DFT results

HSE06 run on SbSe in P-3m1 finished: theoretical band-gap energy (incl. SOC) = 0.00 eV
HSE06 run on Ta2PdS5 in No. 12 finished: theoretical band-gap energy (incl. SOC) = 0.00 eV
r2SCAN run on LiPa2PuS4 in No. 10 finished: theoretical band-gap energy (incl. SOC) = 0.00 eV
r2SCAN run on Cu2Au2Zn7 in No. 12 finished: theoretical band-gap energy (incl. SOC) = 0.00 eV